Simulation summary

polar orthorhombic (Pca21) HfO2 with Ce on 12.5% of the cation sites, (001) film at 0% biaxial strain, one quasi-random Hf28Ce4O64 cell, uniform polarization reversal with the polar and spacer layers swapping roles; r²SCAN+rVV10; average anion displacement during polarization switching, measured against the cations: 0.538 Å; average effective charge carried by an anion during switching: -1.93 e
V/N co-substituted polar orthorhombic ZrO2, V at 3.12% of the cation sublattice and N at 1.56% of the anion sublattice, zero stress, one Zr31VO63N SQS supercell, coherent switching, oxygen moving across the cation planes, Pbcm pathway; r²SCAN+rVV10; average anion displacement during polarization switching, measured against the cations: 0.720 Å; average effective charge carried by an anion during switching: -2.03 e
O-deficient orthorhombic Pca2_1 ZrO2 with uncompensated vacancies on 3.12% of the O sites, (111) film, biaxial strain of 0%, Zr32O62 cell, homogeneous reversal via Pbcm in which oxygen passes through the cation planes; r²SCAN+rVV10; average anion displacement during polarization switching, measured against the cations: 0.693 Å; average effective charge carried by an anion during switching: -2.02 e
holmium-doped ZrO2 in the polar Pca2_1 phase, Ho on 6.25% of cation sites with compensating V_O on 1.56% of O sites, stress-free cell, one SQS of composition Zr30Ho2O63, uniform +P to -P reversal, polar ↔ spacer layers; r²SCAN+rVV10; average anion displacement during polarization switching, measured against the cations: 0.525 Å; average effective charge carried by an anion during switching: -1.97 e
wurtzite ZnO with Sn on 4.17% of the cation sites and compensating vacancies on 4.17% of the cation sites, stress-free, one quasi-random Zn44Sn2O48 cell, uniform polarization reversal through the layered hexagonal structure; r²SCAN+rVV10; average anion displacement during polarization switching, measured against the cations: 1.091 Å; average effective charge carried by an anion during switching: -1.98 e
cation-codoped polar orthorhombic HfO2 containing Si (3.12% of cation sites) and Ce (3.12% of cation sites), zero stress, one Hf30SiCeO64 SQS supercell, coherent switching, oxygen moving across the cation planes, Pbcm pathway; r²SCAN+rVV10; average anion displacement during polarization switching, measured against the cations: 0.747 Å; average effective charge carried by an anion during switching: -2.05 e
calcium-doped HfO2 in the polar Pca2_1 phase, Ca on 6.25% of cation sites with compensating V_O on 3.12% of O sites, (111) film, 0% biaxial strain, Hf30Ca2O62 SQS cell, homogeneous polarization switching with polar and spacer layers interchanged; r²SCAN+rVV10; average anion displacement during polarization switching, measured against the cations: 0.518 Å; average effective charge carried by an anion during switching: -1.96 e
polar orthorhombic (Pca21) HfO2 with La on 6.25% of the cation sites and compensating vacancies on 1.56% of the O sites, (001) film at 0% biaxial strain, one quasi-random Hf30La2O63 cell, uniform polarization reversal with oxygen crossing the cation planes, through Pbcm; r²SCAN+rVV10; average anion displacement during polarization switching, measured against the cations: 0.697 Å; average effective charge carried by an anion during switching: -2.05 e
wurtzite-type Zn0.67Mg0.33O containing 4.17 at.% substitutional sulfur on an anion basis, cell relaxed to zero stress, single Zn32Mg16O46S2 SQS, all units switched together via the layered hexagonal phase; r²SCAN+rVV10; average anion displacement during polarization switching, measured against the cations: 1.207 Å; average effective charge carried by an anion during switching: -1.99 e
cation-codoped polar orthorhombic HfO2 containing Sc (6.25% of cation sites) and P (6.25% of cation sites), zero stress, one Hf28Sc2P2O64 SQS supercell, coherent switching, oxygen moving across the cation planes, Pbcm pathway; r²SCAN+rVV10; average anion displacement during polarization switching, measured against the cations: 0.821 Å; average effective charge carried by an anion during switching: -2.06 e
polar orthorhombic (Pca21) ZrO2 with Ce on 12.5% of the cation sites, biaxially strained (-2%) (111) film, single Zr28Ce4O64 SQS, coherent polarization reversal through the tetragonal structure; r²SCAN+rVV10; average anion displacement during polarization switching, measured against the cations: 0.557 Å; average effective charge carried by an anion during switching: -1.96 e
polar orthorhombic (Pca21) Hf0.5Zr0.5O2 with Zn on 6.25% of the cation sites and W on 6.25% of the cation sites, stress-free, one quasi-random Hf14Zr14Zn2W2O64 cell, uniform polarization reversal through the tetragonal structure; r²SCAN+rVV10; average anion displacement during polarization switching, measured against the cations: 0.551 Å; average effective charge carried by an anion during switching: -1.98 e
Mg-Si co-doped wurtzite AlN with 16.7% Mg and 16.7% Si on the cation sites, (0001) film, +1% biaxial strain, Al32Mg8Si8N48 SQS cell, homogeneous polarization switching via the h-BN-like structure; r²SCAN+rVV10; average anion displacement during polarization switching, measured against the cations: 1.140 Å; average effective charge carried by an anion during switching: -3.02 e
Zn-Ti co-doped wurtzite AlN with 16.7% Zn and 16.7% Ti on the cation sites, (0001) film, +2% biaxial strain, Al32Zn8Ti8N48 SQS cell, homogeneous polarization switching via the h-BN-like structure; r²SCAN+rVV10; average anion displacement during polarization switching, measured against the cations: 1.076 Å; average effective charge carried by an anion during switching: -3.06 e
wurtzite AlN with Be on 12.5% of the cation sites and Sn on 12.5% of the cation sites, stress-free, one quasi-random Al36Be6Sn6N48 cell, uniform polarization reversal through the layered hexagonal structure; r²SCAN+rVV10; average anion displacement during polarization switching, measured against the cations: 1.187 Å; average effective charge carried by an anion during switching: -2.97 e
wurtzite AlN with Mg on 6.25% of the cation sites and W on 2.08% of the cation sites, stress-free, one quasi-random Al44Mg3WN48 cell, uniform polarization reversal through the layered hexagonal structure; r²SCAN+rVV10; average anion displacement during polarization switching, measured against the cations: 1.165 Å; average effective charge carried by an anion during switching: -2.99 e